* Ti2W2C3 (I4/mmm): DFT (PBEsol) compression modulus 278 GPa
* monoclinic BrCl2I3Rb6 (C2): DFT (PBEsol) compression modulus 13 GPa
* rhombohedral SSe3Sn5Te (R3m): DFT (PBEsol) compression modulus 55 GPa
* MgCdIn4O8 (F-43m): PET-MAD-S 1.6 (machine-learned potential) compression modulus 146 GPa